Computed values

According to r2SCAN meta-GGA, monoclinic Hf4ZnAl (space group C2/m) has a zz component of the Zn electric-field-gradient tensor in its principal axis system of 1.88 ×10²¹ V/m², an electric field gradient asymmetry η at the zinc nucleus of 0.80, a modulus of the zinc nuclear quadrupole coupling e²Qq/h of 5.55 MHz, a position of the highest-frequency peak in the zinc NQR spectrum of 1.52 MHz, a zz component of the Al electric-field-gradient tensor in its principal axis system of 0.61 ×10²¹ V/m² and an electric field gradient asymmetry η at the aluminum nucleus of 0.61.
According to r2SCAN+rVV10, triclinic C12H24MnN10O8 (space group P-1) has a zz component of the Mn electric-field-gradient tensor in its principal axis system of -2.31 ×10²¹ V/m², an electric field gradient asymmetry η at the manganese nucleus of 0.62, a modulus of the manganese nuclear quadrupole coupling e²Qq/h of 18.5 MHz and a position of the highest-frequency peak in the manganese NQR spectrum of 5.20 MHz.
At the r2SCAN meta-GGA level, tetragonal CaAuIn5 (space group P4/mmm) shows a zz component of the Ca electric-field-gradient tensor in its principal axis system of 0.32 ×10²¹ V/m², an electric field gradient asymmetry η at the calcium nucleus of 0.00, a modulus of the calcium nuclear quadrupole coupling e²Qq/h of 0.316 MHz and a position of the highest-frequency peak in the calcium NQR spectrum of 0.068 MHz.
According to r2SCAN meta-GGA, Na2PdH6 (space group Fm-3m) has a zz component of the Na electric-field-gradient tensor in its principal axis system of 0.00 ×10²¹ V/m², a zz component of the Pd electric-field-gradient tensor in its principal axis system of 0.00 ×10²¹ V/m², a zz component of the H electric-field-gradient tensor in its principal axis system of 1.06 ×10²¹ V/m², an electric field gradient asymmetry η at the hydrogen nucleus of 0.00, a modulus of the hydrogen nuclear quadrupole coupling e²Qq/h of 0.073 MHz and a position of the highest-frequency peak in the hydrogen NQR spectrum of 0.055 MHz.